Simulation summary

AMSET without the carriers' screening of phonons (r2SCAN's bands fitted to HSE06's, with spin-orbit coupling) gives Ag2CuTaTe4 (#111) (temperature: 600, bands: hse06, carriers: electrons, doping: 19) an AMSET-calculated electron mobility μe at 600 K of 14 cm²/Vs, an AMSET electron mobility along the second-best axis at 600 K of 13 cm²/Vs, a Fröhlich scattering fraction for electrons in the impurity-free crystal at 600 K of 76 %, a Fröhlich scattering rate for electrons in the pristine material at 600 K of 61.6 per ps, an electron drift mobility μ computed using AMSET at a carrier density of 10¹⁹ cm⁻³ and 600 K of 10 cm²/Vs and an electron conductivity σn at 600 K (10¹⁹ electrons/cm³, AMSET) of 16 S/cm.
AMSET without the carriers' screening of phonons (r2SCAN's bands fitted to HSE06's, with spin-orbit coupling) predicts that MgSb2 (#98) (temperature: 600, bands: hse06, carriers: electrons, doping: 19) has an AMSET-calculated electron mobility μe at 600 K of 128 cm²/Vs, an AMSET electron mobility along the second-best axis at 600 K of 154 cm²/Vs, a Fröhlich scattering fraction for electrons in the impurity-free crystal at 600 K of 82 %, a Fröhlich scattering rate for electrons in the pristine material at 600 K of 43.0 per ps, an electron drift mobility μ computed using AMSET at a carrier density of 10¹⁹ cm⁻³ and 600 K of 104 cm²/Vs and an electron conductivity σn at 600 K (10¹⁹ electrons/cm³, AMSET) of 167 S/cm.